When the (301) face of orthorhombic Ge₃Sc₂Zr in Cmcm, No. 63 is calculated with r2SCAN, the γ_surf is 1.17 J/m².
We ran r2SCAN+rVV10 on orthorhombic Ba₄CsSi₅ in Pmmn, No. 59 and found that its V/N is 35.8 Å3/atom.